## amorphous SiO2 with 4.1 OH per nm², surface O atom (bonded to Si, and to W of the adsorbate; 0.5 Å below the adsorbate-free surface's top heavy atom; one of 2 alike) beside the adsorbed product of the step O-H* + O-WCl5* → (O)2WCl4* + HCl (earlier: WCl6 binds at O-H and loses Cl as HCl), coverage 0.69 per nm²
r²SCAN on r²SCAN+rVV10 geometries results
remark: one small patch, and a learned potential made the glass; the surface is metastable, as it has a lower form; the product may have lower forms
Bader charge of O (ground state): -1.29 e
Bader charge of O (with the core hole, counting its charge): -0.81 e
range of the initial-state O 1s shifts over the like atoms (highest less lowest): 0.12 eV

## reaction Mo((CH₃)₃CN)2(N(CH₃)₂)2* → Mo((CH₃)₃CN)2(CH₃NCH₂)(N(CH₃)₂)* + H* on Mo(321) precovered with 5.4 Al per nm², 1.67 nm² cell
optB88-vdW//rev-vdW-DF2 results
remark: the same calculation in rev-vdW-DF2 missed its lab check on clean surfaces' barriers; the clean surface's value is doubtful
energy of the transition state less that on the clean surface, both relative to the gas: 1.62 eV

## gaseous W(OH), name: hydroxotungsten
G0W0@ωB97X-D3(BJ)//ωB97X-D3(BJ) results
remark: not checked against measurements; a ground state's spin is unsure
binding energy of occupied level 7 (counted from the highest, with levels of like energy grouped): 17.6 eV
binding energy of occupied level 8 (counted from the highest, with levels of like energy grouped): 31.0 eV

## non-crystalline Ga-Zn oxide of metal composition Ga:Zn = 1:2, Zn atom (bonded to 4 O at 1.88 to 1.97 Å), defect-free, quenched sample 6
LAK on r²SCAN geometries results
remark: such values missed their lab check; a learned potential made the glass
quadrupole coupling C_Q of ⁶⁷Zn: 16.2 MHz

## cubic AlRh (#221), Sc_Al center, rich limits set by the pure elements or spontaneous vacancies, ignoring other compounds
PBEsol on r²SCAN geometries results
remark: not checked against measurements
solution energy (Rh-rich, Sc from bulk Sc): -2.09 eV
solution energy (Al-rich, Sc from bulk Sc): -0.16 eV

## amorphous Al2O3 on amorphous InGaZnO4, Al atom (bonded to 3 O at 1.75 to 1.77 Å and 1 N at 1.88 Å; bonded to the added N; 1.8 Å into the amorphous Al2O3 from the interface) at an O vacancy with 2 N in place of 2 O beside it (charge +3; spin moment 1 μB; 0.5 Å into the amorphous Al2O3 from the interface) in a stack
HSE06 ΔSCF results
remark: atoms' shifts narrowly missed their lab check; one small model of the interface; the mean of any spin-split line; includes a wider rearrangement of the stack; an unsure alignment; atoms move off their sites; the frozen core made Al's shifts 12% off in test molecules
core-level Al 2p binding-energy shift (relative to the mean line inside the amorphous Al2O3 without the defect): 0.67 eV

## In_As in the vicinity of the HfO₂/InAs(001) (In-terminated) interface, 1.1 Å into the InAs from interface 2, the lower cation-terminated (001) face of InAs against HfO2, at a site bonded to 4 In
TASK results
remark: one site in one model; includes a wider rearrangement of the stack; not converged with the cell's size; the same calculation in HSE06 missed its lab check
effective correlation energy U (charge +3): -0.81 eV

## amorphous InGaZnO_x (In/Ga/Zn molar ratio 3/1/2), In atom (with a share of the trapped electrons; neighbours O at 2.20, 2.28, 2.29 and 2.38 Å; H at 1.83 Å; nearest metal Ga at 2.63 Å; 1.83 Å from the defect) at an O vacancy with one H 2.8 Å away (charge -1; as H on metal; the missing O was bonded to 1 In, 1 Ga and 2 Zn; the metals nearest to the vacant site are Ga at 1.5 Å, In at 1.8 Å, Zn at 2.7 Å, Zn at 2.9 Å and Zn at 3.0 Å)
r2SCAN meta-GGA results
remark: a learned potential made the glass; it may ionize in a larger cell; metals trap two of the electrons, and in HSE06 such forms are almost never as stable as charge +1
gain of s electrons in the atom's sphere (relative to the same atom without the defect): 0.08

## amorphous InGaZnO_x (In/Ga/Zn molar ratio 1/3/6), In atom (bonded to 5 O; to 6 O without the defect; 2.46 Å from the defect) at an O vacancy holding one H (charge +1; as H on metal; the missing O was bonded to 3 In and 1 Zn; nearest metals In at 2.2 Å, In at 2.5 Å, Zn at 2.5 Å, In at 2.5 Å and In at 3.0 Å)
LAK on r²SCAN geometries results
remark: such values missed their lab check, which had only other elements; a learned potential made the glass
quadrupole coupling C_Q of ¹¹⁵In: -209 MHz

## tetragonal WSi₂ (#139), Nᵢ diffusion, in the fastest direction, within the (001) plane, under 1 bar each of NH3 and H2, as if the solution stayed dilute and no compound formed
PBEsol + harmonic transition-state theory on rescaled r²SCAN geometries and vibrations results
remark: not checked against measurements
log10 of the permeability in atoms/(m s) (100 °C): -38.2
log10 of the permeability in atoms/(m s) (400 °C): -10.9
log10 of the permeability in atoms/(m s) (800 °C): 2.0

## Ru(CH3C(O)CHC(CH2)O)(acac) adsorbed on Al/Ru-terminated RuAl(110), acac: acetylacetonate
optB88-vdW//rev-vdW-DF2 results
remark: the same calculation in rev-vdW-DF2 missed its lab check
formation energy (against Ru(s), CH4(g), H2O(g) and H2(g)): 8.97 eV

## amorphous In-Ga-Zn oxide (In:Ga:Zn = 1:4:1), Ga atom (neighbours O at 1.88, 1.90 and 1.90 Å; nearest metal Ga at 2.66 Å; 1.44 Å from the defect) at an O vacancy with one H 3.0 Å away (charge 0; as a hydroxyl; the missing O was bonded to 1 In and 2 Ga; the metals nearest to the vacant site are Ga at 1.4 Å, In at 1.7 Å, Ga at 1.7 Å, Ga at 3.3 Å and Ga at 3.4 Å)
HSE06 on r²SCAN geometries results
remark: not checked against measurements; a learned potential made the glass; it may ionize in a larger cell; this method's Ga and In couplings were 30 to 70% too small in two measured radicals; the isotropic part lacks core polarization
isotropic ⁶⁹Ga hyperfine coupling: -184 MHz
principal ⁶⁹Ga hyperfine value (smallest in size): -142 MHz
principal ⁶⁹Ga hyperfine value (middle in size): -203 MHz
principal ⁶⁹Ga hyperfine value (largest in size): -208 MHz

## non-crystalline Ga-Zn oxide of metal composition Ga:Zn = 5:1, Ga atom (bonded to 4 O; 2.47 Å from the defect) at interstitial H (charge -1; as a hydroxyl; nearest metals Ga at 2.5 Å, Zn at 2.5 Å, Ga at 2.6 Å, Ga at 2.7 Å and Ga at 2.9 Å)
HSE06 on r²SCAN geometries results
remark: such values missed their lab check; a learned potential made the glass; metals trap two of the electrons
quadrupole coupling C_Q of ⁷¹Ga: -26.1 MHz

## ZrHfO₄ (#4), Mn_Hf center, an ordered alloy
HSE06 hybrid DFT results
remark: this method missed its lab check on levels
emission width at 300 K (electron capture at charge -1): 0.82 eV

## non-crystalline In-Ga oxide of metal composition In:Ga = 2:1, O atom (bonded to 3 In and 1 Ga at 1.84 to 2.34 Å), defect-free, quenched sample 5
r²SCAN with semicore states results
remark: such values missed their lab check; a learned potential made the glass
quadrupole coupling C_Q of ¹⁷O: 2.40 MHz

## CH₄ adsorption on GaN(0001) with F coverage of three quarters relative to the top Ga atoms, coverage 0.95 per nm², intact
r²SCAN+rVV10 results
remark: not checked against measurements; the slab has an unscreened polarization field; a bond of the surface opens
adsorption energy (negative if bound): -0.30 eV